Simulation summary

r2SCAN on HSE06 geometries predicts that the point defect Mn_Al in α-aluminium oxide (R-3c) (charge 0, spin 2, about C1 symmetry, nucleus: O with 3 Al at 1.83 to 1.95 Å and 1 Mn at 1.97 Å, 1.97 Å from the atom with the most spin) (remark: in a test radical the isotropic part was over 25% off the all-electron value) has an isotropic ¹⁷O hyperfine constant A_iso of -12.5 MHz and a ¹⁷O dipolar hyperfine coupling T (A∥ = a_iso + 2T) of -1.46 MHz.